Calculated properties

Formula	Symmetry	Method	Charge neutrality level above the VBM [eV]
tellurium(VI) oxide	P6322, #182	an estimate of the branch point (r2SCAN+rVV10)	2.92
MgAl2Te4	Fd-3m, #227	an estimate of the branch point (r2SCAN+rVV10)	0.86
Pb3Cd4Te5F4	P-4m2, #115	an estimate of the branch point (r2SCAN+rVV10)	0.38
Mg5Al2Te8	I-4m2	an estimate of the branch point (r2SCAN+rVV10)	1.12